Calculated properties

Formula & Space group & Functional & Result \\
\hline
Ti₄MoNi & No. 123 & r²SCAN & first-neighbor distance r(Ti–Ni) 2.64 Å; first-neighbor distance r(Ti–Mo) 2.68 Å \\
ordered Hf₀.₅Zr₀.₅Ga & No. 38 & r²SCAN & NN Ga–Ga separation 2.51 Å; first-neighbor distance r(Hf–Ga) 2.79 Å; first-neighbor distance r(Zr–Ga) 2.79 Å \\
CaAg₂Si₂ & No. 129 & r²SCAN & first-neighbor distance r(Ag–Si) 2.46 Å; first-neighbor distance r(Ca–Si) 3.20 Å \\
Ac₃Pt₄Si₂ & No. 12 & r²SCAN & first-neighbor distance r(Pt–Si) 2.39 Å; first-neighbor distance r(Ac–Pt) 3.22 Å \\
K₂UI₂Cl₄ & No. 12 & r²SCAN+U & first-neighbor distance r(U–Cl) 2.62 Å; first-neighbor distance r(U–I) 3.06 Å; first-neighbor distance r(K–Cl) 3.25 Å \\
ScGaAl & No. 194 & r²SCAN & first-neighbor distance r(Ga–Al) 2.52 Å; first-neighbor distance r(Sc–Ga) 2.99 Å \\
La₆Bi₂As₃Te & No. 12 & r²SCAN+rVV10 & first-neighbor distance r(La–As) 3.08 Å; first-neighbor distance r(La–Bi) 3.26 Å; first-neighbor distance r(La–Te) 3.28 Å \\
LiAl₅S₈ & No. 216 & r²SCAN & first-neighbor distance r(Li–S) 2.30 Å; first-neighbor distance r(Al–S) 2.31 Å \\
C₃H₄KN₃OS₃ & No. 2 & r²SCAN+rVV10 & first-neighbor distance r(O–H) 0.97 Å; first-neighbor distance r(N–H) 1.03 Å; first-neighbor distance r(C–N) 1.34 Å; first-neighbor distance r(C–S) 1.66 Å; first-neighbor distance r(K–O) 2.67 Å \\
La₅RhS₄ & No. 139 & r²SCAN+rVV10 & first-neighbor distance r(La–Rh) 2.88 Å; first-neighbor distance r(La–S) 2.94 Å \\
LuPdGa₂ & No. 63 & r²SCAN & NN Ga–Ga separation 2.57 Å; first-neighbor distance r(Pd–Ga) 2.61 Å; first-neighbor distance r(Lu–Pd) 2.87 Å \\
ScCu4Sn & F-43m & r²SCAN & NN Cu–Cu separation 2.48 Å; first-neighbor distance r(Cu–Sn) 2.92 Å; first-neighbor distance r(Sc–Cu) 2.92 Å \\
Na₄Ac₃ScS₈ & No. 166 & r²SCAN+rVV10 & first-neighbor distance r(Sc–S) 2.70 Å; first-neighbor distance r(Na–S) 2.92 Å; first-neighbor distance r(Ac–S) 2.94 Å \\
AlSe & No. 166 & r²SCAN+rVV10 & first-neighbor distance r(Al–Se) 2.45 Å \\
weberite-type Pr₃NbO₇ & - & r²SCAN & first-neighbor distance r(Nb–O) 1.99 Å; first-neighbor distance r(Pr–O) 2.32 Å \\
C7H7CuINO2 & P21/c & r²SCAN+rVV10 & first-neighbor distance r(Cu–I) 2.62 Å \\